| compound | method | remark | result |
|---|---|---|---|
| NiAl/AlGaN2(000-1) Schottky contact | DFT (r2SCAN) | - | energy per unit interface area 1.28 J m-2 |
| tetragonal Mo2N(001) on top of cubic Mo3Si(100) | r2SCAN+rVV10 | - | ideal work of separation (W_sep) 4.16 J m-2; minimum interfacial distance 2.04 Å; CPD -0.41 eV |
| Zr3Ir/AlGaN2(000-1) Schottky contact | r2SCAN with HSE06 band edges | this method failed its lab check | Ec − EF at the interface 2.16 eV; EF − Ev at the interface 2.02 eV |
| tetragonal AlGaAs2(001) [zincblende (100)] on top of chalcopyrite-type ZnSnSb2(100) | r2SCAN+rVV10 | - | ideal work of separation (W_sep) 0.62 J m-2; minimum interfacial distance 2.38 Å; potential step due to the interface dipole -0.20 eV |
| cubic InAs(110) deposited on chalcopyrite CuInTe2(110) | hybrid DFT (HSE06) | - | valence band offset Ev(InAs) − Ev(CuInTe2) -0.31 eV |
| Fm-3m Au(111) on P63mc CdBr2(0001) [4H polytype] | r2SCAN+rVV10 | this method failed a lab check: work of separation | ideal work of separation (W_sep) 0.37 J m-2 |
| Na/H-terminated diamond(110) Schottky contact | DFT (r2SCAN) | - | energy per unit interface area -0.62 J m-2 |
| Tb/CdTe(001) Schottky contact | DFT (r2SCAN) | - | energy per unit interface area -1.71 J m-2 |
| monoclinic Ta2O5(100) deposited on hexagonal InGaO3(0001) | r2SCAN+rVV10 with HSE06 band edges | - | valence band offset Ev(Ta2O5) − Ev(InGaO3) 0.47 eV; conduction band offset Ec(Ta2O5) − Ec(InGaO3) 1.86 eV |
| Nb(110) on a CeO2(111) substrate | r2SCAN+rVV10 | this method failed its lab check | separation work 2.84 J m-2; interfacial work of adhesion (bounded above by 2γ of the metal) 2.84 J m-2; angle of contact 82 degrees |
| Fm-3m ThN(111) on P3221 SiO2(10-10) | r2SCAN+rVV10 with HSE06 band edges | this method failed a lab check: a barrier's change between two metals on one substrate | Ec − EF at the interface 2.27 eV; EF − Ev at the interface 5.59 eV |
| ErGa2/3C-SiC(110) Schottky contact | r2SCAN with HSE06 band edges | this method failed its lab check; 4f levels left out | Ec − EF at the interface 0.74 eV; EF − Ev at the interface 1.48 eV |